Computed values

Formula; Symmetry; Method; Remark; Result
aluminium selenide; I4₁md, tetragonal; PBEsol; -; maximum phonon frequency at Γ (simulation cell) 454.0 cm^-1
PdAu₄Sn; P1̄, triclinic; SevenNet-l3i5 (machine-learned potential); -; maximum phonon frequency at Γ (simulation cell) 127.0 cm^-1
FePtNi4; P2/m; PET-OMat-S (machine-learned potential); -; maximum phonon frequency at Γ (simulation cell) 270.3 cm^-1
TaTi₃Co₂; Fmm2, orthorhombic; EAM (force field); doubtful: it relaxed to a cell whose proportions differ from the given one's by over 8%; "maximum phonon frequency at Γ (simulation cell) 335.2 cm^-1; mixing energy relative to Ta₂Co and Ti₂Co in the I4/mcm structure 60.84 meV atom⁻¹"
ordered In₀.₅Ga₀.₅As; Cm, monoclinic; PBEsol; -; "maximum phonon frequency at Γ (simulation cell) 255.4 cm^-1; mixing energy relative to InAs and GaAs in the P63mc structure 7.813 meV atom⁻¹"
KNaC₂N₂; Pmc2₁, orthorhombic; PBEsol; -; maximum phonon frequency at Γ (simulation cell) 2113 cm^-1
Pb₅SnS₆; C2/m, monoclinic; PBEsol; -; maximum phonon frequency at Γ (simulation cell) 234.1 cm^-1
Y2O2Se; I4/mmm; HSE06; -; maximum phonon frequency at Γ (simulation cell) 635.1 cm^-1
AlGa2PAs2; I-4m2; r²SCAN; -; maximum phonon frequency at Γ (simulation cell) 395.2 cm^-1
Ag4Au4Se3S; Cm; PET-OMat-S+D3(BJ) (machine-learned potential); doubtful: it relaxed to a cell whose proportions differ from the given one's by over 8%; "maximum phonon frequency at Γ (simulation cell) 297.2 cm^-1; mixing energy relative to AgAuS and AgAuSe in the P21/m structure 4.393 meV atom⁻¹"
zinc diphosphide; Pna2₁, orthorhombic; BEEF-vdW; -; maximum phonon frequency at Γ (simulation cell) 458.0 cm^-1
zinc-blende ZnSe; F-43m; r²SCAN; -; maximum phonon frequency at Γ (simulation cell) 204.3 cm^-1
Cs₂SnBr₃ClI₂; Fmm2, orthorhombic; r²SCAN; -; "maximum phonon frequency at Γ (simulation cell) 264.0 cm^-1; mixing energy relative to Cs₂SnBr₄I₂ and Cs₂SnCl₄I₂ in the I4/mmm structure 1.775 meV atom⁻¹"
ordered Ti₀.₅Zr₁.₅Pd; P4mm, tetragonal; PET-OMat-S (machine-learned potential); -; maximum phonon frequency at Γ (simulation cell) 243.2 cm^-1
CdHgZn₄Se₂Te₄; P2, monoclinic; Stillinger-Weber (force field); doubtful: it relaxed to a cell whose proportions differ from the given one's by over 8%; "maximum phonon frequency at Γ (simulation cell) 269.5 cm^-1; mixing energy relative to CdZn₂SeTe₂ and HgZn₂SeTe₂ in the P2 structure 0.085 meV atom⁻¹"
AsSBr; P2₁/m, monoclinic; rVV10; -; maximum phonon frequency at Γ (simulation cell) 309.7 cm^-1